DFT results

We ran r²SCAN on Mo impurity in IrO2 (#136) (element-rich limits at μ_i = μ_i(pure element) or where a vacancy formation energy reaches zero, other compounds neglected) (remark: not checked against measurements) and found that its Ir-rich equilibrium activation enthalpy of interstitial diffusion, with its most stable site as the zero of energy is 5.88 eV and its O-rich equilibrium activation enthalpy of interstitial diffusion, with its most stable site as the zero of energy is 8.74 eV.
We ran r²SCAN on Ir impurity in NiSi2 (#225) (element-rich limits at μ_i = μ_i(pure element) or where a vacancy formation energy reaches zero, other compounds neglected) (remark: not checked against measurements) and found that its Ni-rich equilibrium activation enthalpy of interstitial diffusion, with its most stable site as the zero of energy is 5.23 eV and its Si-rich equilibrium activation enthalpy of interstitial diffusion, with its most stable site as the zero of energy is 5.57 eV.
When Ti impurity in VN (#187) (element-rich limits at μ_i = μ_i(pure element) or where a vacancy formation energy reaches zero, other compounds neglected) is calculated with RPBE on r2SCAN geometries (remark: not checked against measurements; this route is in doubt), the V-rich equilibrium activation enthalpy of interstitial diffusion, with its most stable site as the zero of energy is 9.84 eV and the N-rich equilibrium activation enthalpy of interstitial diffusion, with its most stable site as the zero of energy is 11.78 eV.
We ran r²SCAN on dissolved Li in Ta (Im-3m) (remark: this method missed its lab check; this route is in doubt) and found that its equilibrium activation enthalpy of interstitial diffusion, with its most stable site as the zero of energy is 2.29 eV.
When Li impurity in Mo2C (#60) (element-rich limits at μ_i = μ_i(pure element) or where a vacancy formation energy reaches zero, other compounds neglected) is calculated with PBEsol on r2SCAN geometries (remark: not checked against measurements), the Mo-rich equilibrium activation enthalpy of interstitial diffusion, with its most stable site as the zero of energy is 3.63 eV and the C-rich equilibrium activation enthalpy of interstitial diffusion, with its most stable site as the zero of energy is 3.93 eV.
We ran r²SCAN on Al impurity in Ni3Si (#221) (element-rich limits at μ_i = μ_i(pure element) or where a vacancy formation energy reaches zero, other compounds neglected) (remark: not checked against measurements; a lower, disordered structure isn't counted; this route is in doubt) and found that its Ni-rich equilibrium activation enthalpy of interstitial diffusion, with its most stable site as the zero of energy is 5.84 eV and its Si-rich equilibrium activation enthalpy of interstitial diffusion, with its most stable site as the zero of energy is 5.22 eV.
When Ir impurity in Ti5Si3 (#193) (element-rich limits at μ_i = μ_i(pure element) or where a vacancy formation energy reaches zero, other compounds neglected) is calculated with r²SCAN (remark: not checked against measurements; this route is in doubt), the Ti-rich equilibrium activation enthalpy of interstitial diffusion, with its most stable site as the zero of energy is 2.33 eV and the Si-rich equilibrium activation enthalpy of interstitial diffusion, with its most stable site as the zero of energy is 2.27 eV.